Compound	Symmetry	Functional	Energy separation ΔE to the next valence band [eV]
LaTl5S4	C2/m	r²SCAN+rVV10	0.50
C17H13FO4S	P-1	r²SCAN+rVV10	0.28